Calculated properties

Formula & Symmetry & System & Theory & Result \\
\hline
Zn2AsBr & No. 166 & - & rSCAN & N(E) within ~0.2 eV of EF 0.166 states/eV per atom; average Fermi velocity 7.045 10⁵ m/s \\
ordered In0.75Al0.25As & No. 8 & uniaxially strained by +1% along [100] & PBE & volume per atom 28.0 Å3/atom \\